DFT results

S_Ir at the Σ3 (112)[1-10] STGB in CsCl-type IrAl, one solute atom per 0.88 nm² / RPBE (remark: not checked against measurements) / Rice-Wang change in cleavage work per impurity atom (negative when embrittling), impurity at its minimum-energy site on either cleaved surface: -3.24 eV
amorphous InGaZnO₄ slab with an areal density of 6.9 OH per nm², etch step HCl(g) → Cl (held as an anion, near the surface but with no covalent bond to it) + H (on 1 O) (HCl splitting its H-Cl bond, starting over Ga and O), 1.16 nm² cell / r²SCAN+rVV10 (remark: not checked against measurements; one patch of a glass that a learned potential made; other bonds change too; the surface is metastable, as it has a lower form) / energy change for the same dissociation on going from isolated reactants to the most stable product identified (whose bonding need not match the equation): -1.93 eV
clean Mo(110), Mo(CO)6 adsorbed on a full inhibitor layer of acetylacetone (enol) (bound by Hacac → C5H7O2* + ½ H2; 3.3 per nm²), 1.54 nm² cell / transition-state theory on optB88-vdW//r²SCAN+rVV10 (remark: not checked against measurements; with estimated vibrations) / Arrhenius activation energy for molecular desorption (250 °C): 0.46 eV / log10 k_des (k_des in s⁻¹) for desorption of the intact molecule at 150 °C: 10.9 / log10 k_des (k_des in s⁻¹) for desorption of the intact molecule at 250 °C: 12.0 / log10 k_des (k_des in s⁻¹) for desorption of the intact molecule at 350 °C: 12.7
WCl₅* + Zn* -> WCl₄* + ZnCl* on W (110) / r²SCAN+rVV10//rev-vdW-DF2 (remark: this method puts whole depositions too far uphill) / energy of reaction with all species adsorbed separately: -0.37 eV
clean Rh(111), reaction MoCl5 → MoCl4* + Cl* (dissociative adsorption), 0.99 nm² cell / r²SCAN+rVV10 (remark: this method missed its lab check on barriers; r2SCAN+rVV10's magnetism here may be an artefact) / surface reaction barrier from the adsorbed reactant, E_act: 0.16 eV / energy of the transition state above the separated reactants: -4.93 eV / reverse activation barrier E_a(rev): 0.34 eV
amorphous In-Ga-Zn oxide (In:Ga:Zn = 2:3:1), H atom (of a hydroxyl; nearest O at 1.000 and 1.71 Å; its O has Ga at 1.85 Å (which has 4 O), In at 2.21 Å (6 O)) at interstitial H (charge +1; as a hydroxyl; nearest metals Ga at 2.4 Å, In at 2.6 Å, In at 2.9 Å, Zn at 3.0 Å and Ga at 3.1 Å) / r²SCAN (remark: such values missed their lab check, which had only other elements; a learned potential made the glass; includes a lasting rearrangement of the glass) / ²H quadrupolar coupling constant (C_Q): 0.192 MHz / quadrupolar asymmetry: 0.14
gaseous GeFBr3, name: tribromofluorogermane / PBE0-D3(BJ)//ωB97X-D3(BJ) / VIE: 10.71 eV
SF4 adsorbed on bare Cu(111), coverage 1.14 per nm², intact / r²SCAN+rVV10 / E_def,surf: 0.02 eV / adsorbate contribution to the deformation energy: 0.04 eV / interaction energy of the strained adsorbate and surface in the distortion/interaction analysis: -0.51 eV / nonlocal correlation contribution to the adsorption energy (dispersion): -0.32 eV / change in zero-point vibrational energy on adsorption: 0.00 eV / maximum harmonic frequency of the adsorbate: 769 cm-1
SiH(CH₃)₃* fragmentation step giving SiH(CH₃)₂* + CH₃* on an Ir(111) slab / harmonic transition-state theory on rev-vdW-DF2 (remark: this method missed its lab check on barriers; it probably has a faster way to split) / base-10 logarithm of the forward reaction rate constant in s⁻¹ at 200 °C: 1.0 / base-10 logarithm of the forward reaction rate constant in s⁻¹ at 300 °C: 2.8 / base-10 logarithm of the forward reaction rate constant in s⁻¹ at 400 °C: 4.0 / log10 of the reverse rate coefficient in s⁻¹ per surface site at 300 °C, for unit coverages of the reacting species: -4.0 / log10 of the reactive sticking coefficient at 300 °C: -8.5
Ga₂O₃ (amorphous), O atom (bonded to 3 Ga; 3.55 Å from the defect) at interstitial H (charge -1; as H on metal; nearest metals Ga at 1.6 Å, Ga at 2.3 Å, Ga at 2.6 Å, Ga at 2.7 Å and Ga at 3.1 Å) / r²SCAN (remark: such values missed their lab check; a learned potential made the glass; usually not the lowest form at this charge; includes a lasting rearrangement of the glass) / ¹⁷O NMR quadrupolar coupling parameter C_Q: 6.42 MHz / quadrupolar asymmetry: 0.09
porous methylated silica glass (SiCOH) containing two CH3 groups per three Si (modeled by Si₂₇C₁₈O₄₅H₅₄), one CO molecule, at one cell's bottleneck, centred 3.24 Å from the nearest atom of the undisturbed glass, closest contact C to H 2.95 Å / transition-state theory on r²SCAN+rVV10 (remark: not checked against measurements; the glass is a bond-switching model; what the saddle joins is unconfirmed; a lower path may be missing; the top is approximate, as no saddle converged; uncertain by an order of magnitude or more; a real film may be far more permeable) / log10 of that cell's dilute-gas permeability in mol/(m s Pa) at 25 °C: -10.6 / log10 of that cell's dilute-gas permeability in mol/(m s Pa) at 200 °C: -11.3 / log10 of that cell's dilute-gas permeability in mol/(m s Pa) at 400 °C: -11.5
HfO₂(-111) (monoclinic, hydroxylated, 2.3 terminal OH nm⁻² + 2.3 bridging OH nm⁻²), Ru atom (in C7H9Ru; bonded to 5 C, and to 3 O and Hf of the surface) of the adsorbed product of the step O-H* + Ru(EtCp)(dmpd) → O-Ru(EtCp)* + Hdmpd (dmpd = 2,4-dimethylpentadienyl), coverage 0.76 per nm² / r²SCAN ΔSCF on r²SCAN+rVV10 geometries (remark: not checked against measurements; the product may have lower forms; less sure for a transition metal in a compound) / core-level Ru 3d5/2 binding-energy shift (relative to Ru bonded to 10 C in gaseous Ru(EtCp)(dmpd)): 0.22 eV / initial-state part of the Ru 3d5/2 shift (relative to Ru bonded to 10 C in gaseous Ru(EtCp)(dmpd)): 0.97 eV / final-state (screening) part of the Ru 3d5/2 shift (relative to Ru bonded to 10 C in gaseous Ru(EtCp)(dmpd)): -0.75 eV
Ru(CH₃C(CH)CHC(CH₂)CH₃)* → Ru* + CH₃C(CH)CHC(CH₂)CH₃* on Ru(10-15) / optB88-vdW//rev-vdW-DF2 (remark: this method puts whole depositions too far uphill) / energy of reaction with all species adsorbed separately: 0.65 eV
wurtzite-phase GaN (0001) layer between two grounded Ta-terminated TaN (111) contacts, 8 cation planes thick, rock-salt TaN strained to fit the film, single domain / PBEsol in Quantum ESPRESSO on r²SCAN+rVV10 geometries (remark: not checked against measurements; an interface reacted; a band edge is near the Fermi level in r2SCAN+rVV10, so carriers may spill into the film) / E_⊥ in the film (normal to the film plane, negative if opposing P): -2.6 MV/cm
amorphous InZnO_x (In/Zn = 1/3), O atom (bonded to 1 In and 3 Zn; 3.46 Å from the defect) at interstitial H (charge -1; as a hydroxyl; nearest metals Zn at 2.0 Å, Zn at 2.2 Å, Zn at 2.6 Å, In at 2.6 Å and Zn at 2.7 Å) / LAK on r²SCAN geometries (remark: such values missed their lab check; a learned potential made the glass; it may ionize in a larger cell; metals trap two of the electrons, and in HSE06 such forms are almost never as stable as charge +1) / ¹⁷O NMR quadrupolar coupling parameter C_Q: 2.28 MHz
atomic Cl adsorbed on chlorinated α-Al2O3(0001), with 5.1 terminal Cl and 5.1 bridging OH per nm², coverage 0.73 per nm² / rev-vdW-DF2//r²SCAN+rVV10 (remark: not checked against measurements) / electronic adsorption energy ΔE_ads, exothermic negative: -0.96 eV / E_ads (vs. ½ Cl₂): 0.46 eV